Calculated properties

crystal & functional & remark & BDE at 298 K [kJ/mol] & Gibbs free energy of reaction at 298 K and 1 bar [kJ/mol] & Gibbs free energy of reaction at 500 K and 1 bar [kJ/mol] & Gibbs free energy of reaction at 700 K and 1 bar [kJ/mol] \\
\hline
gas-phase reaction Ti(GeH3)(NMe2)3 → Ti(NMe2)3 + GeH3 & ωB97M-V//PBE0-D3(BJ) & not checked against measurements; unsure, as CCSD(T) disagrees & 228.5 & 178 & 143 & 109 \\